First-principles data

We ran MACE-MPA-0 (machine-learned potential) on Ni3S2 (R32) and found that its ΔEf is -0.36 eV/atom. In the lab, Ni3S2 (R32) shows a formation enthalpy of -216.3 kJ/mol (hexagonal, 298 K).
We ran PBE on a (100)-oriented slab of Au3In (thickness ~7 Å, Li replacing the outermost Au atoms) and found that its average DOS within approximately ±0.2 eV of the Fermi level is 0.488 states/eV per atom.
When CsRbBa2I6 (Pmn2_1) is calculated with vdW-DF-C09 (remark: doubtful: the result may have an error that comes from the set-up or the analysis), the electron band mass is 0.52 m0.
We ran rev-vdW-DF2 on Sb substituting for S (site 3 of 6) in TaWS3Se (P3m1) (5.56% Sb) and found that its average DOS within approximately ±0.4 eV of the Fermi level is 0.362 states/eV per atom.